| Compound | Symmetry | Functional | Result |
|---|---|---|---|
| rhombohedral intermetallic La3Pt8Sn | R3m | r²SCAN | principal component of the electric field gradient at the tin site -2.28 ×10²¹ V/m²; asymmetry parameter of the electric field gradient at Sn 0.00 |
| orthorhombic rubidium cerium mercury selenide (RbCeHgSe3) | Cmcm | r²SCAN+rVV10 | number of electrons in occupied 4p states per Rb atom 6.0; occupied Rb 4p band centre relative to the VBM -11.66 eV; number of electrons in occupied 5d states per Ce atom 1.8; number of electrons in occupied 4f states per Ce atom 1.3; occupied Ce 4f band centre relative to the VBM -0.26 eV; number of electrons in occupied 5d states per Hg atom 9.9 |